Calculated properties

PET-MAD-S 1.6 (machine-learned potential) gives In substituting for Al in Sr2Pd4Zn3Al in P-4m2 (1 in 4) a substitution energy of 0.1 eV. HSE predicts that PbSnSTe in C2/m, No. 12 has a calculated band gap of 0.5 eV. BEEF-vdW predicts that YNi4Cd intermetallic in F-43m, No. 216 has a volume of 15 Å³/atom. Experiment gives undoped MgF2 (P42/mnm) an optical gap of 11.8 eV (single crystal). HISS gives O substituting for F in rutile MgF2 in P42/mnm (12.5% O) a calculated widest gap near the Fermi level of 5.647 eV, a calculated gap between filled and empty levels of 5.647 eV, a net spin moment of the cell of 1 μB and a largest spin moment on one atom of 0.815 μB. HSE gives a Pt-for-Ni substitution (site 2 of 4) in scandium nickel phosphide (Sc3Ni7P4) in C2/m, No. 12 (1 in 14) a density of states within about 0.4 eV of the Fermi level of 0.393 states/eV per atom. HSE gives Rb2TeBrCl3I2 in Cm a formation energy of -1.2 eV/atom. HSE predicts that a neutral Pt-site vacancy in Mg8Pt2Bi3 intermetallic in Cmmm, No. 65 (26-atom cell) has a density of states within about 0.4 eV of the Fermi level of 0.292 states/eV per atom. HSE gives hafnium arsenide (HfAs) in Cmcm, No. 63 (remark: doubtful: it includes the strain energy of another functional's geometry) a formation energy of -1.1 eV/atom. GGA-PBEsol gives Zn3As2O8 in P-1, No. 2 an electron effective mass of 0.31 m_e. HSE predicts that the (100) face of zinc orthosilicate (Zn2SiO4) in I-42m, No. 121 (11.8 Å film) has an electron affinity of 4.8 eV. HSE gives a Cr-for-vanadium substitution (8-fold site) in magnesium vanadium oxide (MgV4O10) in Amm2, No. 38 (25% Cr) a net spin moment of the cell of 3 μB and a largest spin moment on one atom of 0.956 μB. DD-PBE0+SOC predicts that a Zn-for-Cd substitution in magnesium cadmium mercury selenide (MgCdHg2Se4) in I-42m, No. 121 (1 in 4) has a calculated widest gap near the Fermi level of 0.876 eV and a calculated gap between filled and empty levels of 0.876 eV. r2SCAN+rVV10 predicts that a Rh-for-Pb substitution in rock-salt lead(II) telluride (1 in 16) has a net spin moment of the cell of 1 μB and a largest spin moment on one atom of 0.538 μB. HSE predicts that a (110)-oriented film of Ti3WIr2 intermetallic (about 9 Å thick ({110} on the underlying cubic axes), with Ni for the outermost Ir) has a work function of 4.4 eV. r²SCAN predicts that Nb10CuRh intermetallic in C2/m, No. 12 (remark: doubtful: the cell and its end members may not have kept one structure) has an energy of mixing from Nb5Rh and Nb5Cu in the Cmmm structure of 2.692 meV/atom. v2-sregTM predicts that the (110) face of TaW4Ir5 intermetallic in P4/mmm, No. 123 (3.9 Å film) has a density of states within about 0.2 eV of the Fermi level of 0.926 states/eV per atom. PET-OMAD-S+D3(BJ) (machine-learned potential) predicts that the (100) surface of CdHg4Te5 in I-4m2 (6.9 Å film) has a surface energy of 0.4 J/m2. SevenNet-l3i5 (machine-learned potential) gives a neutral Nb vacancy (site 1 of 5) in TaNb14Mo in P4/mmm (32-atom cell, from the pure elements) a formation energy of 2.9 eV. DFT-LDA predicts that GeSi13 in Cm, No. 8 has a calculated widest gap near the Fermi level of 0.468 eV and a calculated gap between filled and empty levels of 0.468 eV. v2-sregTM predicts that a Hg-for-In substitution in indium gallium aluminum nitride (InGaAlN3) in Cc, No. 9 (1 in 6) has a net spin moment of the cell of 0.999 μB and a largest spin moment on one atom of 0.367 μB. GGA-PBEsol gives nickel germanide (Ni3Ge4) in C2/m, No. 12 a lowest optical phonon at the zone centre (negative if imaginary) of 115.0 cm⁻¹. rMS-RPBEl gives the (110) face of Sc3AgIn2 intermetallic in P4/mmm, No. 123 (9.5 Å film) (remark: doubtful: it includes the strain energy of another functional's geometry) a surface energy of 1.0 J/m2. r²SCAN gives the (11-20) face of WTiSiC3 in P3m1, No. 156 (9.5 Å film) a work function of 4.1 eV. HSE gives a P-for-Se substitution (3-fold site) in lanthanum copper selenide (LaCuSe2) in P21/c, No. 14 (1 in 16) (remark: doubtful: it includes the strain energy of another functional's geometry) a substitution energy of 2.0 eV.